First-principles data

According to HSEsol, the (101) surface of CaCl2 (space group P42/mnm) (13.9 Å film) has an electron affinity χ of 1.87 eV.